First-principles data

1. the gas-phase dissociative ionization e⁻ + SiMeBr3 → SiMeBr2⁺ + Br + 2 e⁻: B2GP-PLYP-D3(BJ)//ωB97X-D3(BJ) (remark: not checked against measurements) thermochemical threshold Eth(0 K) 11.02 eV
2. the gas-phase reaction Zn(C2H5)(acac) → Zn(acac) + C2H5, acac: acetylacetonate: ωB97M-V//PBE0-D3(BJ) (remark: not checked against measurements) reaction enthalpy at 298 K 287.2 kJ mol⁻¹
3. a free-standing (011) film of 8 cation layers cut from monoclinic (P21/c) HfO2, with 1 HF taken up on each face per 37 Å² cell: r2SCAN+rVV10 (remark: not checked against measurements) surface stress fxx (x along the 5.09 Å cell edge, tensile > 0) -1.80 N/m, tension-positive surface stress at right angles to the cell's 5.09 Å side 1.86 N/m, absolute value of the shear surface stress τxy with x parallel to the 5.09 Å lattice vector 0.14 N/m
4. Ti interstitial inside the layer of free-standing monolayer 2H-MoS₂: r2SCAN+rVV10 with spin–orbit coupling (remark: such values missed their lab check) (-/2-) level relative to the valence band maximum 2.27 eV, (-/2-) level's depth below the conduction band minimum -0.54 eV, vacuum-aligned ε(-1/-2) -3.86 eV